Calculated properties

At the PBE+D3(BJ) level, CsCl-type CsBr (Pm-3m) shows a volume of 40.0 A^3/atom.